First-principles data

Formula & Space group & Case & Method & Result & experiment \\
\hline
Al$_2$GaInO$_6$ & No. 146 & - & SevenNet-0 (machine-learned potential) & shear modulus (Hill average) 80.67 GPa; Young's modulus (Hill average) 211.2 GPa; elastic constant C11 339.1 GPa; elastic constant C12 152.1 GPa; elastic constant C13 101.1 GPa; elastic constant C33 288.2 GPa & - \\
ScInSi$_2$O$_7$ & No. 5 & - & MACE-MPA-0 (machine-learned potential) & shear modulus (Hill average) 64.73 GPa; Young's modulus (Hill average) 169.8 GPa; Poisson's ratio (Hill average) 0.311; longitudinal speed of sound in a polycrystal 7.630 km/s; transverse speed of sound in a polycrystal 3.992 km/s; elastic Debye temperature 577.7 K & - \\
NbTaLi$_2$O$_6$ & No. 148 & - & SevenNet-0 (machine-learned potential) & shear modulus (Hill average) 81.18 GPa; Young's modulus (Hill average) 200.5 GPa; elastic constant C11 227.1 GPa; elastic constant C12 47.60 GPa; elastic constant C13 89.35 GPa; elastic constant C33 235.0 GPa & - \\
CdCaAsBr & No. 187 & on the lattice of CaCdAsCl & PBEsol & shear modulus (Hill average) 7.54 GPa; Young's modulus (Hill average) 21.58 GPa; elastic constant C11 77.29 GPa; elastic constant C12 76.11 GPa; elastic constant C13 13.97 GPa; elastic constant C33 109.2 GPa & - \\
GaPb$_2$SbO$_6$ & No. 123 & - & LDA & shear modulus (Hill average) 100.5 GPa; Young's modulus (Hill average) 252.6 GPa; elastic constant C11 326.3 GPa; elastic constant C12 101.2 GPa; elastic constant C13 104.6 GPa & - \\
ScCuO$_2$ & No. 194 & on the lattice of CuInO2 & LDA & shear modulus (Hill average) 52.46 GPa; Young's modulus (Hill average) 136.3 GPa; elastic constant C11 178.3 GPa; elastic constant C12 46.93 GPa; elastic constant C13 72.44 GPa & - \\
Bi & No. 229 & - & PET-OMAD-S (machine-learned potential) & shear modulus (Hill average) 8.19 GPa; Young's modulus (Hill average) 23.46 GPa; elastic constant C11 60.11 GPa; elastic constant C12 57.09 GPa; elastic constant C44 20.63 GPa; Poisson's ratio (Hill average) 0.433 & Bi (R-3m): shear modulus = 12 GPa, Poisson's ratio = 0.33 (isotropic); Bi (rhombohedral, R-3m): Young's modulus = 32 GPa \\
NiMnCoRu & No. 47 & - & MACE-MPA-0 (machine-learned potential) & shear modulus (Hill average) 112.2 GPa; Young's modulus (Hill average) 281.8 GPa; Poisson's ratio (Hill average) 0.256; longitudinal speed of sound in a polycrystal 6.023 km/s; transverse speed of sound in a polycrystal 3.451 km/s; elastic Debye temperature 497.8 K & - \\
SnZrMg$_2$O$_6$ & No. 123 & - & LDA & shear modulus (Hill average) 74.29 GPa; Young's modulus (Hill average) 195.6 GPa; elastic constant C11 274.8 GPa; elastic constant C12 177.6 GPa; elastic constant C13 85.80 GPa & - \\
CuHf & No. 221 & - & PET-OMAD-S (machine-learned potential) & shear modulus (Hill average) 31.68 GPa; Young's modulus (Hill average) 87.70 GPa; energy relative to the Cm structure 32.70 meV/atom; Poisson's ratio (Hill average) 0.384; longitudinal speed of sound in a polycrystal 3.703 km/s; transverse speed of sound in a polycrystal 1.605 km/s & - \\
AlGa$_2$In$_3$N$_6$ & No. 8 & - & SevenNet-0 (machine-learned potential) & shear modulus (Hill average) 66.38 GPa; Young's modulus (Hill average) 173.6 GPa; Poisson's ratio (Hill average) 0.307; Vickers hardness (empirical estimate) 10.02 GPa; longitudinal speed of sound in a polycrystal 6.285 km/s; transverse speed of sound in a polycrystal 3.314 km/s & - \\
V2Se5 & Pbam & - & PET-OMat-S (machine-learned potential) & shear modulus (Hill average) 25.74 GPa; Young's modulus (Hill average) 65.29 GPa; energy relative to the I4/mmm structure -96.33 meV/atom; Poisson's ratio (Hill average) 0.268; longitudinal speed of sound in a polycrystal 4.057 km/s; transverse speed of sound in a polycrystal 2.283 km/s & - \\
ordered Mg$_{0.4}$Hg$_{0.6}$O & No. 44 & - & SevenNet-l3i5 (machine-learned potential) & shear modulus (Hill average) 19.91 GPa; Young's modulus (Hill average) 55.67 GPa; Poisson's ratio (Hill average) 0.398; longitudinal speed of sound in a polycrystal 3.927 km/s; transverse speed of sound in a polycrystal 1.615 km/s; elastic Debye temperature 216.4 K & - \\
ordered InAs$_{0.6}$Sb$_{0.4}$ & No. 5 & - & PET-OMAD-S+D3(BJ) (machine-learned potential) & shear modulus (Hill average) 22.63 GPa; Young's modulus (Hill average) 59.49 GPa & - \\
CrMnP$_8$ & No. 5 & - & PET-OMat-S (machine-learned potential) & shear modulus (Hill average) 86.38 GPa; Young's modulus (Hill average) 210.3 GPa & - \\
TiGeSiN$_4$ & No. 6 & - & PET-OMAD-S+D3(BJ) (machine-learned potential) & shear modulus (Hill average) 50.30 GPa; Young's modulus (Hill average) 130.7 GPa; Poisson's ratio (Hill average) 0.300; longitudinal speed of sound in a polycrystal 6.544 km/s; transverse speed of sound in a polycrystal 3.501 km/s; elastic Debye temperature 510.9 K & - \\